Crystal  Symmetry  Case  Theory  Remark  Defect formation enthalpy ΔHf [eV]
Pt₄AgZn₅  P4/mmm  v_Pt (q = 0) (site 2 of 2), 40 atoms per supercell, pure elements as reference  OFR2  doubtful: it includes the strain energy of another functional's geometry  1.32
Ti₅Cu₂Al₃  P1̄  v_Cu (q = 0), 30 atoms per supercell, pure elements as reference  r²SCAN  -  1.97